DFT results

[r²SCAN] amorphous multicomponent oxide with In, Ga and Zn cations in a mole ratio of 3:1:2, O atom (bonded to 2 In and 1 Zn; 3.94 Å from the defect) at an O vacancy (charge +2; the missing O was bonded to 1 In, 2 Ga and 1 Zn; nearest metals Zn at 2.2 Å, Ga at 2.3 Å, Ga at 2.4 Å, In at 2.5 Å and Zn at 3.4 Å) (remark: such values missed their lab check; a learned potential made the glass): oxygen-17 quadrupolar coupling C_Q = 4.09 MHz, quadrupolar asymmetry = 0.02
[HSE06 on r²SCAN geometries] amorphous In-Ga oxide (In:Ga = 1:5), O atom (neighbours Ga at 1.82 Å (which has 4 O), Ga at 1.97 Å (4 O), In at 2.10 Å (5 O); 2.28 Å from the defect) at an O vacancy (charge +2; the missing O was bonded to 1 In and 2 Ga; nearest metals Ga at 2.2 Å, In at 2.3 Å, Ga at 2.7 Å, Ga at 2.9 Å and Ga at 3.3 Å) (remark: such values missed their lab check; a learned potential made the glass): oxygen-17 quadrupolar coupling C_Q = 7.26 MHz, quadrupolar asymmetry = 0.19
[r²SCAN] a-In-Ga-O (cation ratio In:Ga = 1:2), O atom (bonded to 3 Ga; 2.92 Å from the defect) at an O vacancy (charge +2; the missing O was bonded to 1 In and 2 Ga; nearest metals Ga at 2.4 Å, In at 2.5 Å, Ga at 2.5 Å, In at 3.1 Å and Ga at 3.6 Å) (remark: such values missed their lab check; a learned potential made the glass; includes a lasting rearrangement of the glass): oxygen-17 quadrupolar coupling C_Q = 4.41 MHz, quadrupolar asymmetry = 0.77
[LAK on r²SCAN geometries] a-In-Ga-O (cation ratio In:Ga = 1:1), O atom (bonded to 3 In at 2.04 to 2.14 Å), defect-free, quenched sample 5 (remark: such values missed their lab check; a learned potential made the glass): oxygen-17 quadrupolar coupling C_Q = 6.09 MHz
[LAK on r²SCAN geometries] amorphous multicomponent oxide with In, Ga and Zn cations in a mole ratio of 3:2:1, O atom (bonded to 3 In and 1 Ga at 1.93 to 2.43 Å), defect-free, quenched sample 7 (remark: such values missed their lab check; a learned potential made the glass): oxygen-17 quadrupolar coupling C_Q = -2.25 MHz
[LAK on r²SCAN geometries] amorphous multicomponent oxide with In, Ga and Zn cations in a mole ratio of 2:1:3, O atom (bonded to 2 In and 2 Zn; 3.36 Å from the defect) at an O vacancy holding one H (charge +1; as H on metal; the missing O was bonded to 1 Ga and 2 Zn; nearest metals Ga at 1.8 Å, Zn at 1.9 Å, Zn at 2.1 Å, Zn at 2.9 Å and Ga at 3.3 Å) (remark: such values missed their lab check; a learned potential made the glass): oxygen-17 quadrupolar coupling C_Q = 1.91 MHz
[HSE06 on r²SCAN geometries] a-In-Zn-O (cation ratio In:Zn = 1:2), O atom (bonded to 1 In and 3 Zn; 3.07 Å from the defect) at an O vacancy holding two H (charge +2; as one H on metal and a hydroxyl; the missing O was bonded to 2 In and 2 Zn; nearest metals In at 2.1 Å, Zn at 2.1 Å, Zn at 2.4 Å, In at 2.8 Å and Zn at 3.0 Å) (remark: such values missed their lab check; a learned potential made the glass): oxygen-17 quadrupolar coupling C_Q = -2.84 MHz
[r²SCAN] a-Ga-Zn-O (cation ratio Ga:Zn = 1:5), O atom (bonded to 4 Zn; 3.20 Å from the defect) at an O vacancy (charge 0; the missing O was bonded to 1 Ga and 3 Zn; nearest metals Zn at 1.6 Å, Ga at 1.6 Å, Zn at 2.4 Å, Zn at 2.4 Å and Ga at 3.2 Å) (remark: such values missed their lab check; a learned potential made the glass): oxygen-17 quadrupolar coupling C_Q = -1.95 MHz, quadrupolar asymmetry = 0.64
[LAK on r²SCAN geometries] Ga₂O₃ with an amorphous structure, O atom (bonded to 3 Ga; to 4 Ga without the defect; 3.96 Å from the defect) at an O vacancy with one H 2.5 Å away (charge -1; as H on metal; the missing O was bonded to 3 Ga; the metals nearest to the vacant site are Ga at 1.1 Å, Ga at 1.6 Å, Ga at 2.5 Å, Ga at 3.1 Å and Ga at 3.4 Å) (remark: such values missed their lab check; a learned potential made the glass; metals trap two of the electrons): oxygen-17 quadrupolar coupling C_Q = 3.26 MHz
[r²SCAN] a-Ga-Zn-O (cation ratio Ga:Zn = 1:1), O atom (bonded to 1 Ga and 3 Zn; 3.14 Å from the defect) at interstitial H (charge -1; as a hydroxyl; nearest metals Ga at 2.4 Å, Zn at 2.5 Å, Zn at 2.5 Å, Ga at 2.8 Å and Ga at 3.0 Å) (remark: such values missed their lab check; a learned potential made the glass; metals trap two of the electrons): oxygen-17 quadrupolar coupling C_Q = 4.10 MHz, quadrupolar asymmetry = 0.26
[LAK on r²SCAN geometries] amorphous multicomponent oxide with In, Ga and Zn cations in a mole ratio of 3:1:1, O atom (bonded to 4 In; 3.67 Å from the defect) at interstitial H (charge +1; as a hydroxyl; nearest metals Ga at 2.4 Å, In at 2.6 Å, Ga at 2.6 Å, In at 2.9 Å and In at 2.9 Å) (remark: such values missed their lab check; a learned potential made the glass): oxygen-17 quadrupolar coupling C_Q = 1.96 MHz
[HSE06 on r²SCAN geometries] low-density amorphous InGaZnO₄ (5.24 g/cm³), O atom (bonded to 2 In and 1 Zn; 3.86 Å from the defect) at an O vacancy (charge +2; the missing O was bonded to 1 In, 1 Ga and 1 Zn; nearest metals Ga at 2.4 Å, In at 2.5 Å, Zn at 2.6 Å, Ga at 2.8 Å and Zn at 3.3 Å) (remark: such values missed their lab check; a learned potential made the glass): oxygen-17 quadrupolar coupling C_Q = 6.05 MHz
[LAK on r²SCAN geometries] amorphous In-Ga-Zn oxide (In:Ga:Zn = 1:4:1), O atom (bonded to 2 Ga and 2 Zn; 3.01 Å from the defect) at an O vacancy (charge +2; the missing O was bonded to 1 In, 1 Ga and 1 Zn; nearest metals Ga at 2.0 Å, Zn at 2.3 Å, In at 2.8 Å, Ga at 3.1 Å and Zn at 3.1 Å) (remark: such values missed their lab check; a learned potential made the glass; includes a lasting rearrangement of the glass): oxygen-17 quadrupolar coupling C_Q = 4.20 MHz
[HSE06 on r²SCAN geometries] a-In-Zn-O (cation ratio In:Zn = 2:1), O atom (bonded to 4 In; 3.91 Å from the defect) at an O vacancy holding two H (charge +2; as one H on metal and a hydroxyl; the missing O was bonded to 2 In and 2 Zn; nearest metals Zn at 2.2 Å, In at 2.2 Å, Zn at 2.3 Å, In at 2.6 Å and In at 2.9 Å) (remark: such values missed their lab check; a learned potential made the glass; includes a lasting rearrangement of the glass): oxygen-17 quadrupolar coupling C_Q = 2.63 MHz
[r²SCAN] a-Ga-Zn-O (cation ratio Ga:Zn = 5:1), O atom (bonded to 2 Ga and 1 Zn; 3.25 Å from the defect) at interstitial H (charge -1; as a hydroxyl; nearest metals Ga at 2.3 Å, Ga at 2.5 Å, Ga at 2.6 Å, Zn at 2.7 Å and Ga at 2.9 Å) (remark: such values missed their lab check; a learned potential made the glass; metals trap two of the electrons; the sign means little, as η is near 1): oxygen-17 quadrupolar coupling C_Q = 4.27 MHz, quadrupolar asymmetry = 0.98
[LAK on r²SCAN geometries] amorphous multicomponent oxide with In, Ga and Zn cations in a mole ratio of 1:3:2, O atom (bonded to 2 Ga and 1 Zn; to 2 Ga and 2 Zn without the defect; 2.10 Å from the defect) at an O vacancy (charge 0; the missing O was bonded to 2 Ga and 2 Zn; nearest metals Zn at 1.5 Å, Ga at 1.5 Å, Zn at 2.3 Å, Ga at 2.3 Å and Ga at 3.5 Å) (remark: such values missed their lab check; a learned potential made the glass): oxygen-17 quadrupolar coupling C_Q = 5.19 MHz
[LAK on r²SCAN geometries] amorphous In-Ga-Zn oxide (In:Ga:Zn = 2:1:1), O atom (bonded to 1 In, 1 Ga and 1 Zn at 1.81 to 2.05 Å), defect-free, quenched sample 8 (remark: such values missed their lab check; a learned potential made the glass): oxygen-17 quadrupolar coupling C_Q = 4.07 MHz
[r²SCAN with semicore states] amorphous In-Ga-Zn oxide (In:Ga:Zn = 2:3:1), O atom (bonded to 1 In and 2 Ga at 1.82 to 2.17 Å), defect-free, quenched sample 8 (remark: such values missed their lab check; a learned potential made the glass): oxygen-17 quadrupolar coupling C_Q = 4.75 MHz
[r²SCAN] amorphous multicomponent oxide with In, Ga and Zn cations in a mole ratio of 1:3:6, O atom (bonded to 2 Ga and 1 Zn; 3.57 Å from the defect) at an O vacancy (charge 0; the missing O was bonded to 2 Ga and 1 Zn; nearest metals Ga at 1.0 Å, Ga at 2.0 Å, Zn at 2.4 Å, Zn at 3.1 Å and Zn at 3.6 Å) (remark: such values missed their lab check; a learned potential made the glass): oxygen-17 quadrupolar coupling C_Q = 4.82 MHz, quadrupolar asymmetry = 0.37
[HSE06 on r²SCAN geometries] amorphous multicomponent oxide with In, Ga and Zn cations in a mole ratio of 10:1:1, O atom (neighbours Zn at 1.93 Å (which has 3 O), In at 2.03 Å (5 O), In at 2.11 Å (5 O); 3.52 Å from the defect) at an O vacancy holding one H (charge +1; as H on metal; the missing O was bonded to 3 In and 1 Zn; nearest metals In at 2.2 Å, In at 2.3 Å, Zn at 2.7 Å, In at 2.7 Å and Zn at 3.6 Å) (remark: such values missed their lab check; a learned potential made the glass): oxygen-17 quadrupolar coupling C_Q = 4.57 MHz, quadrupolar asymmetry = 0.44
[r²SCAN with semicore states] amorphous multicomponent oxide with In, Ga and Zn cations in a mole ratio of 4:1:1, O atom (bonded to 3 In and 1 Zn at 1.93 to 2.48 Å), defect-free, quenched sample 7 (remark: such values missed their lab check; a learned potential made the glass): oxygen-17 quadrupolar coupling C_Q = 3.25 MHz
[LAK on r²SCAN geometries] a-Ga-Zn-O (cation ratio Ga:Zn = 1:2), O atom (bonded to 2 Ga and 1 Zn at 1.81 to 1.97 Å), defect-free, quenched sample 3 (remark: such values missed their lab check; a learned potential made the glass; the sign means little, as η is near 1): oxygen-17 quadrupolar coupling C_Q = -4.84 MHz
[r²SCAN with semicore states] amorphous In-Ga-Zn oxide (In:Ga:Zn = 1:1:2), O atom (bonded to 1 Ga and 3 Zn at 1.87 to 2.14 Å), defect-free, quenched sample 7 (remark: such values missed their lab check; a learned potential made the glass): oxygen-17 quadrupolar coupling C_Q = -2.24 MHz
[LAK on r²SCAN geometries] amorphous In-Ga-Zn oxide (In:Ga:Zn = 2:1:2), O atom (bonded to 3 In and 1 Zn; 3.19 Å from the defect) at an O vacancy (charge 0; the missing O was bonded to 2 In and 1 Zn; nearest metals In at 1.7 Å, In at 1.9 Å, Zn at 2.0 Å, Zn at 2.9 Å and Ga at 3.6 Å) (remark: such values missed their lab check; a learned potential made the glass): oxygen-17 quadrupolar coupling C_Q = 1.97 MHz
[HSE06 on r²SCAN geometries] a-In-Zn-O (cation ratio In:Zn = 1:3), O atom (bonded to 2 In and 2 Zn; to 1 In and 2 Zn without the defect; 3.88 Å from the defect) at an O vacancy holding one H (charge +1; as H on metal; the missing O was bonded to 1 In and 3 Zn; nearest metals In at 1.8 Å, Zn at 2.1 Å, Zn at 2.2 Å, Zn at 2.2 Å and In at 3.3 Å) (remark: such values missed their lab check; a learned potential made the glass): oxygen-17 quadrupolar coupling C_Q = -1.74 MHz
[r²SCAN] amorphous multicomponent oxide with In, Ga and Zn cations in a mole ratio of 5:1:6, O atom (bonded to 2 In and 2 Zn; 3.07 Å from the defect) at an O vacancy with one H 2.5 Å away (charge -1; as H on metal; the missing O was bonded to 2 In and 2 Zn; the metals nearest to the vacant site are In at 1.6 Å, In at 1.9 Å, In at 2.5 Å, Zn at 2.5 Å and Zn at 2.8 Å) (remark: such values missed their lab check; a learned potential made the glass; it may ionize in a larger cell; metals trap two of the electrons, and in HSE06 such forms are almost never as stable as charge +1; includes a lasting rearrangement of the glass; the sign means little, as η is near 1): oxygen-17 quadrupolar coupling C_Q = -2.70 MHz, quadrupolar asymmetry = 0.99
[r²SCAN] a-In-Zn-O (cation ratio In:Zn = 1:5), O atom (bonded to 3 Zn; to 4 Zn without the defect; 1.61 Å from the defect) at interstitial H (charge +1; as a hydroxyl; nearest metals Zn at 2.3 Å, Zn at 2.4 Å, Zn at 2.6 Å, Zn at 2.7 Å and Zn at 2.8 Å) (remark: such values missed their lab check; a learned potential made the glass; includes a lasting rearrangement of the glass): oxygen-17 quadrupolar coupling C_Q = 2.94 MHz, quadrupolar asymmetry = 0.85
[LAK on r²SCAN geometries] a-In-Zn-O (cation ratio In:Zn = 1:1), O atom (bonded to 1 In and 3 Zn; 2.95 Å from the defect) at interstitial H (charge -1; as H on metal; nearest metals Zn at 1.6 Å, In at 2.0 Å, In at 2.7 Å, Zn at 2.7 Å and Zn at 2.8 Å) (remark: such values missed their lab check; a learned potential made the glass; usually not the lowest form at this charge; includes a lasting rearrangement of the glass): oxygen-17 quadrupolar coupling C_Q = -1.51 MHz
[r²SCAN] a-In-Ga-O (cation ratio In:Ga = 2:1), O atom (bonded to 1 In and 2 Ga; to 2 In and 2 Ga without the defect; 2.84 Å from the defect) at interstitial H (charge -1; as a hydroxyl; nearest metals Ga at 2.4 Å, In at 2.6 Å, Ga at 2.8 Å, In at 3.0 Å and In at 3.1 Å) (remark: such values missed their lab check; a learned potential made the glass; metals trap two of the electrons, and in HSE06 such forms are almost never as stable as charge +1): oxygen-17 quadrupolar coupling C_Q = 4.54 MHz, quadrupolar asymmetry = 0.70
[r²SCAN] amorphous Ga-Zn oxide (Ga:Zn = 2:1), O atom (bonded to 1 Ga and 2 Zn; 2.17 Å from the defect) at an O vacancy holding one H (charge +1; as H on metal; the missing O was bonded to 2 Ga and 1 Zn; nearest metals Ga at 2.1 Å, Zn at 2.4 Å, Ga at 2.5 Å, Ga at 2.6 Å and Zn at 3.2 Å) (remark: such values missed their lab check; a learned potential made the glass): oxygen-17 quadrupolar coupling C_Q = 6.08 MHz, quadrupolar asymmetry = 0.77
[HSE06 on r²SCAN geometries] amorphous In-Ga-Zn oxide (In:Ga:Zn = 1:2:1), O atom (bonded to 1 In and 3 Zn; 3.29 Å from the defect) at interstitial H (charge +1; as a hydroxyl; nearest metals Zn at 2.4 Å, Ga at 2.4 Å, In at 2.6 Å, In at 2.6 Å and In at 2.7 Å) (remark: such values missed their lab check; a learned potential made the glass): oxygen-17 quadrupolar coupling C_Q = -2.26 MHz
[LAK on r²SCAN geometries] a-In-Ga-O (cation ratio In:Ga = 3:1), O atom (bonded to 3 In and 1 Ga at 1.92 to 2.33 Å), defect-free, quenched sample 6 (remark: such values missed their lab check; a learned potential made the glass; the sign means little, as η is near 1): oxygen-17 quadrupolar coupling C_Q = -1.26 MHz